phonons alone in r2SCAN, at 300 K gives Ti₄AlC₃ (space group P6₃/mmc, hexagonal) (spin-orbit: if heavy) a ρph(300 K) of 16.70 μΩ cm and an electron mean free path λ at 300 K (r2SCAN, with any SOC correction) of 14.9 nm. r2SCAN gives Sr₂HfO₄ (space group P4₂/ncm, tetragonal) a ρ of 6.51 g/cm³, a decomposition energy ΔEd (compound minus competing phases) of 11 meV per atom and a cohesive energy (E_coh) of 6.49 eV per atom. r2SCAN+rVV10 gives SrHgSiS₄ (space group Pnn2, orthorhombic) a ΔEf of -1.17 eV per atom. r2SCAN predicts that In2Nb4O11 (space group R-3c) has a ΔEf of -2.53 eV per atom. r2SCAN predicts that the (110) surface of Mg₂Si₅As₈ (space group P-4, tetragonal) has a γ_surf of 0.51 J/m^2. HSE06 with independent particles, at long wavelengths gives LaBiMgSiO6 (space group P21) (wavelength: 589) a zero-frequency refractive index n(0) from HSE06 bands in the IPA of 2.10 and a long-wavelength birefringence in the independent-particle approximation with HSE06 bands of 0.029. r2SCAN gives the (101) surface of Cs₅KTi₂O₇ (space group Pc, monoclinic) (remark: may be polar) a γ_surf of 0.35 J/m^2. Boltzmann equation in r2SCAN+rVV10 predicts that KMgSb (space group P4/nmm, tetragonal) has a coherence fraction κC/(κP + κC) at 300 K from r2SCAN BTE calculations of 2.00 %, a lattice thermal conductivity anisotropy ratio κ_max/κ_min at 300 K (BTE, r2SCAN) of 2.85, a worst-direction phonon thermal conductivity kph at 300 K (Boltzmann transport, r2SCAN) of 1.88 W/m-K, a mean ratio of phonon line width to phonon frequency at 300 K (DFT-BTE, r2SCAN) of 1.30 % and a direction-averaged lattice contribution to the thermal conductivity at 300 K from Boltzmann transport theory at the r2SCAN level of 4.20 W/m-K. HSE06 gives Ba₉AgCd₄Sb₉ (space group Pmc2₁, orthorhombic) a theoretical direct band gap of 0.50 eV. r2SCAN+rVV10 gives the (11-20) surface of Bi₂Nb₃Te₅ (space group R3m, rhombohedral) a work function Φ of 4.37 eV. r2SCAN gives ordered Sn₀.₅Ge₀.₅Se₀.₅S₀.₅ (space group Pmn2₁, orthorhombic) a CB to CB+1 separation ΔE at the CBM k-point of 1.88 eV, a smallest energy separation to the next band among states near the valence band maximum of 0.07 eV, an effective hole mass mh* along the direction of smallest mass of 0.34 m_e, a hole effective mass in the heaviest direction of 2.16 m_e, an abs(Ev↑ − Ev↓) of 0.00 eV and an energy separation between the highest and second-highest valence bands at the VBM k-point of 0.53 eV. r2SCAN predicts that Y₈CP₆ (space group Fm-3m, cubic) has a maximum on-site magnetic moment of 0.03 Bohr magnetons and an abs((N_↑ − N_↓)/(N_↑ + N_↓)) at EF of 7 %. r2SCAN predicts that Tl₂HgS₂ (space group C2/m, monoclinic) has a ρ of 7.41 g/cm³, a decomposition energy ΔEd (compound minus competing phases) of 41 meV per atom and a cohesive energy (E_coh) of 2.43 eV per atom. LDA predicts that rock-salt YTe (space group Fm-3m) has a shear modulus of 27 GPa and a Young's modulus of 73 GPa. r2SCAN+rVV10 gives BaGe₂P₂ (space group P4₂mc, tetragonal) a theoretical bandgap of 0.83 eV. phonons alone in r2SCAN, at 300 K predicts that Zr₂BS MAX phase (spin-orbit: if heavy) has an intrinsic (phonon-limited) resistivity ρe-ph at T = 300 K (r²SCAN plus SOC correction, if any) of 27.69 μΩ cm and an electron mean free path λ at 300 K (r2SCAN, with any SOC correction) of 5.9 nm. PBEsol gives Ru₃Os₆Ga₃Al₃GeSi₈ (space group P-1, triclinic) a ΔEf of -0.49 eV per atom. r2SCAN predicts that beta-HfB₂O₅ has a mean linear thermal expansion coefficient at 300 K within the full quasi-harmonic approximation (r2SCAN) of 4.5 ppm/°C, a degree of cancellation of the positive thermal expansivity contribution by negative-γ phonon modes at T = 300 K (r2SCAN meta-GGA) of 0.00 % and a κ_lat/α_linear (r2SCAN, 300 K) of 3.00 MW/m. r2SCAN gives Be₁₃B₆ (space group C2/m, monoclinic) an average volume per atom of 7.7 Å³ per atom. HSE06 predicts that Mo₄BS₈Br₃ (space group P-6, hexagonal) has a theoretical bandgap of 1.97 eV. HSE06+D3 predicts that NbReSe₄ (space group Pmma, orthorhombic) has a theoretical direct band gap of 1.55 eV, a ρ of 8.56 g/cm³ and a decomposition energy ΔEd (compound minus competing phases) of -49 meV per atom. Eliashberg theory (on r2SCAN's linear response, with PBEsol's spin-orbit correction) gives HfTa₂N (space group P4/nmm, tetragonal) an intrinsic coherence length ξ0 of 167 nm, a λ⟨ω²⟩ (r2SCAN, with any SOC correction) of 271 meV² and an α²F-weighted log-average phonon energy from r2SCAN, including any correction for SOC of 14.2 meV. r2SCAN+rVV10 predicts that PH₇ClF₃ (space group P1, triclinic) has a ΔEf of -0.98 eV per atom. r2SCAN gives MgRu₂O₆ (space group P4₂/mnm, tetragonal) a magnetic moment per atom of 0.00 μB/atom.